triclinic RbLiFe2O4 [P1] by r2SCAN+U → formation energy -1.76 eV per atom
orthorhombic LiFeN [Pmn21] by LDA → formation energy -0.61 eV per atom